Calculations on SiH2(ads) on β-Si3N4(0001), surface termination 6.0 NH2/nm² + 6.0 NH/nm² (coverage 0.67 per nm², intact) with r²SCAN+rVV10 yield a shortest bond from adsorbate Si to surface N of 1.97 Å and a largest change in Si-H bond length on adsorption of 0.011 Å.

Calculations on SiHCl3 on the bare TiN(100) surface (coverage 0.86 per nm², intact) with rev-vdW-DF2 (remark: at best metastable, as a reacted form is lower in r2SCAN+rVV10) yield a shortest bond from adsorbate Si to surface N of 1.73 Å.